Simulation summary

| Formula | Symmetry | Case | Method | Result |
|---|---|---|---|---|
| Mn2Ta2O7 | C2/m | at a temperature of 300 K | r²SCAN+U | lattice thermal conductivity (a) 2.4 W/(m K); lattice thermal conductivity (b) 1.8 W/(m K); lattice thermal conductivity (c) 1.9 W/(m K) |
| BaMgSbF | P4/nmm | - | r²SCAN+rVV10 | vibrational free energy (50 K) 29 meV/atom; vibrational free energy (100 K) 24 meV/atom; vibrational free energy (200 K) 3 meV/atom; vibrational free energy (298 K) -29 meV/atom; vibrational free energy (600 K) -170 meV/atom; vibrational free energy (1000 K) -417 meV/atom |